Calculated properties

In8NiMg2 (space group P4/mmm, tetragonal), (001) surface
functional: r2SCAN
r²SCAN adsorption energy E_ads of molecularly adsorbed CO: -0.40 eV